Calculated properties

r²SCAN + spin-orbit coupling gives MgHgSe2 in Cm (remark: The undoped crystal's own electrons and holes change the coefficient by 10 μV/K or more up to 10¹⁸ per cm³ at 900 K, and the second set's often at heavier doping and lower temperature too. Those values hang on the gap, and on giving electrons and holes the same relaxation time. r2SCAN usually makes a gap too narrow. HSE06 gives these bands a gap of 1.43 eV) an intrinsic carrier conc. (T = 600 K) of 1.2e+15 per cm³ and an intrinsic carrier conc. (T = 900 K) of 6.6e+16 per cm³.

r²SCAN + spin-orbit coupling gives the praseodymium phosphide PrP in Fm-3m (remark: The undoped crystal's own electrons and holes change the coefficient by 10 μV/K or more up to 10²⁰ per cm³ at 300 K, up to 10²¹ at 600 K and up to 10²¹ at 900 K, and the second set's often at heavier doping and lower temperature too. Those values, of which some even have their sign reversed, hang on the overlap, and on giving electrons and holes the same relaxation time. r2SCAN can close a real gap. In the DFT code and without spin-orbit coupling, HSE06 gives these bands no gap) an intrinsic carrier conc. (T = 300 K) of 2e+20 per cm³, an intrinsic carrier conc. (T = 600 K) of 2.2e+20 per cm³ and an intrinsic carrier conc. (T = 900 K) of 2.6e+20 per cm³.

HSE06 + spin-orbit coupling gives the Ni-Ga compound Ni3Ga7 in Im-3m an intrinsic carrier conc. (T = 300 K) of 3e+21 per cm³, an intrinsic carrier conc. (T = 600 K) of 3e+21 per cm³ and an intrinsic carrier conc. (T = 900 K) of 3.1e+21 per cm³.

r²SCAN + spin-orbit coupling predicts that Ag3PO4 in I-42m (remark: The undoped crystal's own electrons and holes change the coefficient by 10 μV/K or more up to 10¹⁹ per cm³ at 600 K and up to 10²⁰ at 900 K, and the second set's often at heavier doping and lower temperature too. Those values, of which some even have their sign reversed, hang on the gap, and on giving electrons and holes the same relaxation time. r2SCAN usually makes a gap too narrow. HSE06 gives these bands a gap of 1.64 eV) has an intrinsic carrier conc. (T = 300 K) of 9.4e+15 per cm³, an intrinsic carrier conc. (T = 600 K) of 1.7e+18 per cm³ and an intrinsic carrier conc. (T = 900 K) of 1.3e+19 per cm³.

r²SCAN + spin-orbit coupling gives the Ba-Zn-Pb compound BaZnPb in P63/mmc (remark: The undoped crystal's own electrons and holes change the coefficient by 10 μV/K or more up to 10²⁰ per cm³ at 300 K, up to 10²⁰ at 600 K and up to 10²¹ at 900 K, and the second set's often at heavier doping and lower temperature too. Those values, of which some even have their sign reversed, hang on the overlap, and on giving electrons and holes the same relaxation time. r2SCAN can close a real gap. HSE06 gives these bands no gap) an intrinsic carrier conc. (T = 300 K) of 2.3e+20 per cm³, an intrinsic carrier conc. (T = 600 K) of 2.7e+20 per cm³ and an intrinsic carrier conc. (T = 900 K) of 3.4e+20 per cm³.

HSE06 + spin-orbit coupling gives the strontium calcium zinc arsenide SrCaZnAs2 in Cmc21 an intrinsic carrier conc. (T = 600 K) of 1.6e+14 per cm³ and an intrinsic carrier conc. (T = 900 K) of 1.9e+16 per cm³.

HSE06 + spin-orbit coupling gives Hg2CdZnS4 in I-42m an intrinsic carrier conc. (T = 900 K) of 6.1e+15 per cm³.

HSE06 + spin-orbit coupling gives ordered Sn0.2Ge0.8Te0.8Se0.2 in R3m an intrinsic carrier conc. (T = 300 K) of 1.3e+14 per cm³, an intrinsic carrier conc. (T = 600 K) of 1.4e+17 per cm³ and an intrinsic carrier conc. (T = 900 K) of 2e+18 per cm³.

r²SCAN + spin-orbit coupling gives Tl2Te3 in C2/c (remark: The undoped crystal's own electrons and holes change the coefficient by 10 μV/K or more up to 10¹⁸ per cm³ at 600 K and up to 10¹⁹ at 900 K, and the second set's often at heavier doping and lower temperature too. Those values, of which some even have their sign reversed, hang on the gap, and on giving electrons and holes the same relaxation time. r2SCAN usually makes a gap too narrow. HSE06 gives these bands a gap of 0.68 eV) an intrinsic carrier conc. (T = 300 K) of 5.9e+14 per cm³, an intrinsic carrier conc. (T = 600 K) of 3.5e+17 per cm³ and an intrinsic carrier conc. (T = 900 K) of 4.7e+18 per cm³.

HSE06 + spin-orbit coupling gives Ag2CdGeTeSe3 in Cm an intrinsic carrier conc. (T = 600 K) of 2.2e+16 per cm³ and an intrinsic carrier conc. (T = 900 K) of 4.1e+17 per cm³.

r²SCAN + spin-orbit coupling predicts that CaCdSn in P-62m (remark: The undoped crystal's own electrons and holes change the coefficient by 10 μV/K or more up to 10²⁰ per cm³ at 300 K, up to 10²⁰ at 600 K and up to 10²⁰ at 900 K, and the second set's often at heavier doping and lower temperature too. Those values, of which some even have their sign reversed, hang on the overlap, and on giving electrons and holes the same relaxation time. r2SCAN can close a real gap. HSE06 gives these bands no gap) has an intrinsic carrier conc. (T = 300 K) of 1.7e+20 per cm³, an intrinsic carrier conc. (T = 600 K) of 2e+20 per cm³ and an intrinsic carrier conc. (T = 900 K) of 2.5e+20 per cm³.

r²SCAN + spin-orbit coupling predicts that SrCaGe in Pnma (remark: The undoped crystal's own electrons and holes change the coefficient by 10 μV/K or more up to 10¹⁸ per cm³ at 600 K and up to 10¹⁹ at 900 K, and the second set's often at heavier doping and lower temperature too. Those values, of which some even have their sign reversed, hang on the gap, and on giving electrons and holes the same relaxation time. r2SCAN usually makes a gap too narrow. HSE06 gives these bands a gap of 0.86 eV) has an intrinsic carrier conc. (T = 600 K) of 5.5e+16 per cm³ and an intrinsic carrier conc. (T = 900 K) of 1.3e+18 per cm³.

r²SCAN + spin-orbit coupling gives the copper cadmium gallium selenide CuCd2GaSe4 in I-42m (remark: The undoped crystal's own electrons and holes change the coefficient by 10 μV/K or more up to 10¹⁸ per cm³ at 600 K and up to 10¹⁹ at 900 K, and the second set's often at heavier doping and lower temperature too. Those values, of which some even have their sign reversed, hang on the gap, and on giving electrons and holes the same relaxation time. r2SCAN usually makes a gap too narrow. HSE06 gives these bands a gap of 1.29 eV) an intrinsic carrier conc. (T = 300 K) of 9.7e+13 per cm³, an intrinsic carrier conc. (T = 600 K) of 8e+16 per cm³ and an intrinsic carrier conc. (T = 900 K) of 1.1e+18 per cm³.

HSE06 + spin-orbit coupling gives AuSbTe in C2/c an intrinsic carrier conc. (T = 300 K) of 1.8e+16 per cm³, an intrinsic carrier conc. (T = 600 K) of 2.7e+18 per cm³ and an intrinsic carrier conc. (T = 900 K) of 1.9e+19 per cm³.

r²SCAN + spin-orbit coupling gives the beryllium cadmium tin arsenide BeCdSn2As4 in I-42m (remark: The undoped crystal's own electrons and holes change the coefficient by 10 μV/K or more up to 10¹⁹ per cm³ at 600 K and up to 10²⁰ at 900 K, and the second set's often at heavier doping and lower temperature too. Those values, of which some even have their sign reversed, hang on the gap, and on giving electrons and holes the same relaxation time. r2SCAN usually makes a gap too narrow. HSE06 gives these bands a gap of 0.60 eV) an intrinsic carrier conc. (T = 300 K) of 3.2e+16 per cm³, an intrinsic carrier conc. (T = 600 K) of 1.4e+18 per cm³ and an intrinsic carrier conc. (T = 900 K) of 6.9e+18 per cm³.

r²SCAN + spin-orbit coupling gives CuAuSe4 in P21/m (remark: The undoped crystal's own electrons and holes change the coefficient by 10 μV/K or more up to 10¹⁹ per cm³ at 300 K, up to 10²⁰ at 600 K and up to 10²⁰ at 900 K, and the second set's often at heavier doping and lower temperature too. Those values, of which some even have their sign reversed, hang on the gap, and on giving electrons and holes the same relaxation time. r2SCAN usually makes a gap too narrow. HSE06 gives these bands a gap of 0.52 eV) an intrinsic carrier conc. (T = 300 K) of 1.4e+18 per cm³, an intrinsic carrier conc. (T = 600 K) of 1.2e+19 per cm³ and an intrinsic carrier conc. (T = 900 K) of 3.4e+19 per cm³.